r2SCAN+rVV10 gives anatase TiO2 (100) (bulk I41/amd, free-standing slab, 8 cation layers) (under +2% biaxial strain, clean surfaces) (remark: not checked against measurements) a xx component of the bulk stress tensor at equal strain (x along the 3.85 Å in-plane cell vector, positive for tension) of 6.85 GPa, a transverse in-plane stress in an equally strained bulk crystal (⊥ to the cell's 3.85 Å side, tension taken as positive) of 4.20 GPa, an unsigned in-plane shear stress of the strain-matched bulk in the direction of the 3.85 Å cell edge of 0.00 GPa, a σ_surf along the 3.85 Å cell vector (tension-positive convention) of 2.31 N/m, a surface stress component perpendicular to the 3.85 Å axis (positive in tension) of 1.15 N/m and a magnitude of the surface stress fxy (x along the 3.85 Å cell edge) of 0.00 N/m.
ωB97M-V/SMD//B3LYP-D4 with 12 explicit outer waters plus a DLPNO-CCSD(T) correction found without them predicts that the aqueous equilibrium [MoO2(OH)2(H2O)] + C6H6O2 ⇌ [MoO2(C6H5O2)(OH)(H2O)] + H2O (ligand, in any protonation state: catecholate) (remark: not checked against measurements, and ωB97M-V/SMD's mean absolute error on binding constants is 1.8 log units) has a decadic logarithm of Keq at 25 °C of 9.1.
RPBE on r2SCAN geometries predicts that the Au_Si defect in WSi2 (I4/mmm, no. 139) (chemical potentials bounded by the elemental phases or spontaneous vacancy formation, competing compounds not considered) (remark: not checked against measurements; may not be converged with the cell's size) has an E_sol(Au), W-rich, μ_Au = E_bulk(Au) of 1.95 eV and an E_sol(Au), Si-rich, μ_Au = E_bulk(Au) of 2.40 eV.
r2SCAN-D4/SMD//B3LYP-D4 with no outer waters gives the aqueous conversion of [Sn(NH3)2(OH)(H2O)]⁺ (distorted seesaw, singlet) to [Sn(NH3)2(OH)]⁺ (trigonal pyramidal, singlet) (balanced by liquid water) (remark: not checked against measurements) a ΔG⦵ at 25 °C of -6.6 kJ mol⁻¹.
ωB97M-V//r2SCAN+rVV10 gives dicarbonyl(methylcyclopentadienyl)(nitrosyl)molybdenum adsorbed on AlN(0001), with NH2 on three in four of the top Al atoms and NH3 on the rest (1.00 nm² cell) (remark: not checked against measurements; the polar slab has an unscreened field) a non-dissociative adsorption energy (negative if bound) of -0.76 eV.
r2SCAN + T-matrix and Boltzmann transport gives the Al_Ga defect in zinc-blende GaP (neutral, defect concentration 1 × 10²⁰ cm⁻³) (remark: this method missed its lab check) a phonon thermal conductivity degradation (T = 300 K) of 25 % and an additional thermal resistivity at 300 K of 3.3 m K/kW.
ωB97M-V//ωB97X-D3(BJ) gives gaseous MoCpCl2 (name: dichloro(cyclopentadienyl)molybdenum) (remark: not checked against measurements) an ionisation energy (vertical) of 7.68 eV, an adiabatic ionization energy of 7.35 eV, an EA_vert of 1.60 eV, an adiabatic electron affinity of 1.78 eV and a VDE (anion) of 1.94 eV.
scalar-relativistic LDA gives the isolated neutral Mo–Rh diatomic system (lowest state found, referenced to the free atoms) (remark: not checked against measurements) an interaction energy ΔE_int at 0.7 Å of 909.0 eV, an interaction energy ΔE_int at 0.8 Å of 529.1 eV, an interaction energy ΔE_int at 0.9 Å of 307.5 eV, an interaction energy ΔE_int at 1 Å of 181.3 eV, an interaction energy ΔE_int at 1.1 Å of 107.3 eV and an interaction energy ΔE_int at 1.2 Å of 62.57 eV.